Calculated properties

According to r2SCAN+SOC, monoclinic Pt1 Ru2 Ta1 [C2/m] has a volume of 15 Å³/atom.
According to DFT (LDA), monoclinic Br4 Cl2 Hf1 Tl2 [C2/m] has a volume of 27 Å³/atom.
At the TM level, CdMgSe2 [P4/mmm] shows a volume of 22 Å³/atom.
According to HSE03, tetragonal Cd1 S4 Sc2 [P-42m] has a volume of 27 Å³/atom.